First-principles data

At the r2SCAN+rVV10 level, rhombohedral PdBr in R$\bar{3}$m shows an area-normalized exfoliation energy of 19.6 meV Å⁻², an exfoliation energy per atom of 61 meV atom⁻¹, a monolayer DOS at E$_F$ of 0.56 per eV per atom, a work function of the layer of 5.04 eV and a layer thickness d (between outermost atomic centres) of 4.15 Å. At the r2SCAN level, a small electron polaron in orthorhombic Lu$_2$WO$_6$ in P2$_1$2$_1$2$_1$ shows a self-trapping energy of 0.68 eV, an energy level below the conduction band minimum of 1.57 eV, a lattice distortion energy of 0.89 eV and a hopping energy barrier E$_{hop}$ of 0.19 eV. According to DD-RSH-CAM, the point defect In$_\text{Sn}$ in rhombohedral ordered Sn$_{0.5}$Ge$_{0.5}$Te in R3m has an ε(0/1-) − E$_v$ of 0.00 eV and an E$_c$ − ε(0/1-) of 0.19 eV. According to r2SCAN with HSE06 band edges, the point defect Se$_\text{Zn}$ in tetragonal ordered ZnSe$_{0.5}$S$_{0.5}$ in P$\bar{4}$m2 has an ε(1-/2-) − E$_v$ of 2.02 eV and an E$_c$ − ε(1-/2-) of 0.73 eV. According to r2SCAN with HSE06 band edges, the point defect As$_\text{Sb}$ in half-Heusler TbPtSb (at the chemical potential limit most favorable to the defect) has a midgap formation energy of 0.43 eV. According to r2SCAN with HSE06 band edges, the point defect V$_\text{N}$ in monoclinic YAl$_3$N$_4$ in Cm (2a (0.57, 0, 0.27)) (remark: further charges may be stable) has a free-to-bound emission linewidth at 300 K (electron capture in charge state +2) of 0.55 eV. According to r2SCAN+rVV10, the triclinic C$_5$H$_5$CoN$_5$O$_3$(001) surface in P$\bar{1}$ (top layer H, then HO, from the bulk band edges) has an ionization potential (IP) of 4.9 eV. According to r2SCAN, the anti-K2NiF4-type Ca$_4$P$_2$O(101) surface (top layer a half-occupied layer of CaO, then Ca) has a depth of empty surface states below the conduction band minimum of 0.14 eV and a direction-averaged surface stress (tensile positive) of 0.3 N/m. According to HSE06, the 3R-AgGaO$_2$(11$\bar{2}$0) surface (top layer AgGaO$_2$, then AgGaO$_2$, from the bulk band edges) has an EA of 4.0 eV. At the r2SCAN with HSE06 band edges level, O on F's site in ZnRhF5 in C2/c (site 4e at 0 0.12 0.25) (remark: further charges may be stable) shows a ZPL energy for hole capture by the -1 charge state of 2.39 eV, a reorganisation energy λ for hole capture by a centre of charge -1 of 0.73 eV, a ⟨ħω⟩ (h⁺ capture, initial q = -1) of 47 meV, a lower-bound Huang-Rhys factor for capture of a hole by the defect with charge -1 of 15.6, a classical barrier ΔE$_b$ for non-radiative hole capture in the -1 charge state of 0.94 eV and a luminescence peak if a centre of charge -1 captures a hole radiatively of 1.66 eV. At the r2SCAN with HSE06 band edges level, the point defect Co$_\text{Mg}$ in trigonal CaMg$_2$As$_2$ in P$\bar{3}$m1 shows a no. of unpaired electrons for defect charge 0 of 3 and a no. of unpaired electrons for defect charge -1 of 2. According to r2SCAN+U, the orthorhombic NaFeF$_3$(001) surface in Cmcm (top layer NaF, then F and, on the other side, top layer F, then Fe) has a surface energy averaged over both terminations of 0.56 J m⁻², an occupied surface-state energy relative to the VBM of 0.24 eV, a depth of empty surface states below the conduction band minimum of 0.26 eV and an average of the principal surface stresses (mean of both faces, tension positive) of -0.2 N/m. At the r2SCAN level, the (10-11) surface of Ba3Bi2TeO9 in P-3c1 (ending in TeO2 over Ba and, on the other side, ending in Ba over 2 O) shows a surface energy averaged over both terminations of 0.72 J m⁻² and an average of the principal surface stresses (mean of both faces, tension positive) of 0.7 N/m. According to r2SCAN with HSE06 band edges, the point defect Mg$_\text{i}$ in monoclinic Mg$_5$CdS$_6$ in C2/m (remark: further charges may be stable) has a no. of unpaired electrons for defect charge +2 of 0.00 and a no. of unpaired electrons for defect charge +1 of 1. According to r2SCAN with HSE06 band edges, the point defect C$_\text{O}$ in brookite TiO$_2$ in Pbca (multiplicity 8, Wyckoff letter c, fractional position 0.18, 0.51, 0.35) (remark: further charges may be stable) has a PL FWHM (300 K, hole capture, initial charge -2) of 0.56 eV. According to r2SCAN+rVV10, a random alloy of Cd0.938Fe0.062Se in P63mc has a mean Cd–Se NN distance of 2.64 Å and a mean Fe–Se NN distance of 2.47 Å.